Calculated properties

At the r2SCAN+rVV10 level, the reaction HfCp(NMe2)3 → Hf(C5H5)(NMe2)2* + NMe2* (HfCp(NMe2)3 = (cyclopentadienyl)tris(dimethylamido)hafnium) at a full inhibitor layer of 2,2,6,6-tetramethyl-3,5-heptanedione (enol) (bound by Hthd → C11H19O2* + ½ H2; 1.3 per nm²) on bare (110) face of tungsten (cell footprint 1.48 nm²) (remark: not checked against measurements; from a constrained structure, not a true saddle; the inhibitors move aside, over an unknown barrier) shows a transition-state energy relative to the separated reactants of 2.58 eV, an Ea from the adsorbed state of 3.37 eV and a TS energy on the inhibited surface relative to that on the uninhibited surface, each at its best site of 5.55 eV.
According to ωB97M-V//r2SCAN+rVV10, the reaction O-H* + AlMe2(OiPr) → O-AlMe(OiPr)* + CH4 (AlMe2(OiPr) = isopropoxodimethylaluminium) at a full inhibitor layer of bis(dimethylamino)dimethylsilane (bound by SiMe2(NMe2)2 + H* → SiC4H12N* + C2H7N; 2.1 per nm²) on amorphous SiO2 with 4.1 OH per nm² (1.45 nm² cell) (remark: not checked against measurements; one patch of a glass that a learned potential made; the slab has a lower form) has a transition-state energy relative to the separated reactants of -0.18 eV, an Ea from the adsorbed state of 1.28 eV, a TS energy on the inhibited surface relative to that on the uninhibited surface, each at its best site of 0.76 eV, a reaction energy with the products still adsorbed, referenced to the separated reactants of -1.90 eV and a net reaction energy with reactants and products at infinite separation of -1.90 eV.
At the optB88-vdW//r2SCAN+rVV10 level, the reaction [CH3O3S]* + Ru(EtCp)2 → EtCp* + [CH3O3S]Ru(EtCp) (Ru(EtCp)2 = bis(ethylcyclopentadienyl)ruthenium) at a full inhibitor layer of methanesulfonic acid (bound by MeSO3H + NH2* → CH3SO3* + NH3; 3.4 per nm²) on amorphous Si3N4, surface groups: 4.3 NH2/nm² + 4.3 NH/nm² (cell footprint 1.16 nm²) (remark: not checked against measurements; from a constrained structure, not a true saddle; its edge-sharing tetrahedra may be unusually reactive; one patch of a glass that a learned potential made; the slab has a lower form) shows a transition-state energy relative to the separated reactants of 4.93 eV and an Ea from the adsorbed state of 5.92 eV.
According to rev-vdW-DF2//r2SCAN+rVV10, the reaction MoO2Cl2 → MoOCl2* + O* at a full inhibitor layer of acetic acid (bound by AcOH → C2H3O2* + ½ H2; 7.6 per nm²) on bare (0001) face of ruthenium (cell footprint 1.57 nm²) (remark: not checked against measurements; the inhibitors move aside, over an unknown barrier) has a transition-state energy relative to the separated reactants of 2.13 eV, a TS energy on the inhibited surface relative to that on the uninhibited surface, each at its best site of 4.66 eV and a reaction energy with the products still adsorbed, referenced to the separated reactants of 1.56 eV.
At the ωB97M-V//r2SCAN+rVV10 level, the reaction Mo(CO)6 → Mo(CO)5* + CO at a full inhibitor layer of ethanol (bound by EtOH + OH* → C2H5O* + H2O; 5.4 per nm²) on a-Al2O3 with an OH site density of 7.2 sites/nm² (cell footprint 1.11 nm²) (remark: not checked against measurements; a higher saddle may lie on the way; a surface atom is drawn up, over an unknown barrier; an unconfirmed saddle; one patch of a glass that a learned potential made; the slab has a lower form) shows a transition-state energy relative to the separated reactants of 2.12 eV and an Ea from the adsorbed state of 2.78 eV.
According to r2SCAN on r2SCAN+rVV10 geometries, the reaction Si-N + HF → Si-F + H-N of one molecule with one Si-N bond in amorphous Si2N2O (at one 1.75 Å bond picked for a low transition state, with the attacked Si bonded to 4 N, and the leaving N to 3 Si at angles of 115° and 154° to the bond) (remark: barely checked against measurements; a learned potential made the glass; probably about 0.2 eV too low, to judge by coupled cluster on molecules; the attacked bond doesn't fully break) has a transition-state energy relative to the gas-phase molecule and pristine glass of 0.14 eV and an energy barrier relative to the most stable pre-reaction complex at the bond of 0.38 eV.
According to rev-vdW-DF2//r2SCAN+rVV10, the reaction Mo(NtBu)2(NMe2)2 → Mo(NtBu)2(NMe2)* + NMe2* (Mo(NtBu)2(NMe2)2 = bis(tert-butylimido)bis(dimethylamido)molybdenum) at a full inhibitor layer of butylphosphonic acid (bound by BuPO3H2 → PC4H10O3* + ½ H2; 5.6 per nm²) on clean (100) surface of TiN (cell footprint 1.78 nm²) (remark: not checked against measurements; a surface atom is drawn up, over an unknown barrier; from a constrained structure, not a true saddle; its electronic state is in doubt; the inhibitors move aside, over an unknown barrier) has a transition-state energy relative to the separated reactants of 9.20 eV, an Ea from the adsorbed state of 9.72 eV and a TS energy on the inhibited surface relative to that on the uninhibited surface, each at its best site of 11.38 eV.